mBJ gives dipotassium peroxide (Cmce) (-0.75% [100] uniaxial strain) an electron effective mass of 1.31 m_e.